| Crystal | Space group | Case | Theory | Result |
|---|---|---|---|---|
| BiSb₃Te₆ | R3m, No. 160 | under uniaxial strain of -3.6% in the [11̄00] direction | PET-OMat-S+D3(BJ) (machine-learned potential) | volume 32.0 Å³ per atom |
| SnTiO₂Se | Pmm2, No. 25 | - | rVV10 | theoretical bandgap 0.00 eV |